bismuth solute at the Σ9 (114)[1-10] coincidence-site-lattice symmetric tilt boundary in bcc molybdenum, areal solute density 1/0.84 nm⁻² by RPBE (remark: the same calculation in r2SCAN missed its lab check) → minimum segregation energy over all sites, relative to a substitutional site in bulk Mo (negative if bound) -1.95 eV